Simulation summary

| compound | case | functional | remark | bond dissociation energy at 0 K [eV] |
|---|---|---|---|---|
| the gas-phase dissociation Ti(MeCp)Cl3 → Ti(MeCp)Cl2 + Cl | - | ωB97M-V//ωB97X-D3(BJ) | not checked against measurements | 3.43 |
| gas-phase dissociation ZnH(NMe2) → ZnH + NMe2 | - | r2SCAN-D4//ωB97X-D3(BJ) | not checked against measurements | 2.74 |
| the gas-phase dissociation Si(OH)(OEt)2 → Si(OEt)2 + OH | - | B2GP-PLYP-D3(BJ)//ωB97X-D3(BJ) | not checked against measurements | 3.37 |
| dissociation of AgCl(N₂) into Ag(N₂) and Cl in the gas phase | - | ωB97M-V//ωB97X-D3(BJ) | not checked against measurements; a ligand is only loosely held, with no true bond | 3.77 |
| gas-phase dissociation EtNH2 → NH2CH2CH2 + H | parent molecule: ethylamine | B2GP-PLYP-D3(BJ)//ωB97X-D3(BJ) | not checked against measurements | 4.22 |
| gas-phase dissociation Zn(MeCp) → Zn + MeCp | - | PBE0-D3(BJ)//ωB97X-D3(BJ) | not checked against measurements | 0.58 |
| the gas-phase dissociation InH2(AsH3) → InH(AsH3) + H | - | CCSD(T)//ωB97X-D3(BJ) | not checked against measurements | 1.48 |
| unimolecular gas-phase decomposition of Ir(C₂H₄) to Ir + C₂H₄ | - | PBE0-D3(BJ)//ωB97X-D3(BJ) | not checked against measurements; includes a large, rough spin-orbit shift | 2.04 |
| gas-phase dissociation Ru(C4H6)(CO)2 → Ru(CO)2 + 1,3-C4H6 | ligand: butadiene | ωB97M-V//ωB97X-D3(BJ) | not checked against measurements | 2.69 |
| dissociation of CH₂FBr into CH₂Br and F in the gas phase | - | ωB97M-V//ωB97X-D3(BJ) | not checked against measurements | 4.70 |
| the gas-phase dissociation tBuNHNH2 → (CH3)2CNHNH2 + CH3 | parent molecule: tert-butylhydrazine | PBE0-D3(BJ)//ωB97X-D3(BJ) | not checked against measurements | 3.24 |
| the gas-phase dissociation MoSF4 → MoF4 + S | - | CCSD(T)//ωB97X-D3(BJ) | not checked against measurements; some of this molecule's thresholds have a large triples correction | 3.87 |
| dissociation of gaseous CoCl(CO)₃ into CoCl(CO)₂ and CO | - | r2SCAN-D4//ωB97X-D3(BJ) | not checked against measurements; a ground state's spin is unsure | 1.22 |
| gas-phase dissociation TeH(NMe2) → Te(NMe2) + H | - | ωB97M-V//ωB97X-D3(BJ) | not checked against measurements | 2.52 |
| dissociation of ZrHF₃ into ZrHF₂ and F in the gas phase | - | CCSD(T)//ωB97X-D3(BJ) | not checked against measurements | 6.88 |
| gas-phase dissociation YMeCl2 → YMeCl + Cl | - | PBE0-D3(BJ)//ωB97X-D3(BJ) | not checked against measurements | 5.25 |
| the gas-phase dissociation BCl2(NHMe) → BCl2 + NHMe | - | PBE0-D3(BJ)//ωB97X-D3(BJ) | not checked against measurements | 5.45 |
| the gas-phase dissociation AlCl2(OPh) → AlCl2 + OPh | - | PBE0-D3(BJ)//ωB97X-D3(BJ) | not checked against measurements | 3.87 |
| the gas-phase dissociation ZnH(OEt) → ZnH + OEt | - | ωB97M-V//ωB97X-D3(BJ) | not checked against measurements; a structure keeps a stray imaginary mode | 3.65 |
| gas-phase dissociation As(tBu)Cl2 → As(tBu)Cl + Cl | - | CCSD(T)//ωB97X-D3(BJ) | not checked against measurements | 3.33 |
| dissociation of BF(NH₃) into B(NH₃) and F in the gas phase | - | CCSD(T)//ωB97X-D3(BJ) | not checked against measurements | 7.30 |
| dissociation of gaseous SiCl₃(NCO) into SiCl₃ and NCO | - | r2SCAN-D4//ωB97X-D3(BJ) | not checked against measurements | 4.83 |
| dissociation of PCl₂(NCO) into PCl(NCO) and Cl in the gas phase | - | PBE0-D3(BJ)//ωB97X-D3(BJ) | not checked against measurements | 3.25 |
| gas-phase dissociation SiMe(vinyl) → SiMe + C2H3 | - | B2GP-PLYP-D3(BJ)//ωB97X-D3(BJ) | not checked against measurements | 3.63 |